Simulation summary

1. monoclinic Lu₄B₃C₄ in P2/m, carbon-site silicon (site 2 of 2), 1-in-16 replacement: GGA-PBEsol density of states within about 0.4 eV of the Fermi level 0.220 states/eV per atom
2. tetragonal La₄ZnCdAs₈ in I4̄2m: r²SCAN density of states within about 0.4 eV of the Fermi level 0.225 states/eV per atom